DFT results

PBEsol run on Hf6PdSn (P3, No. 143) finished: formation energy = -0.31 eV/atom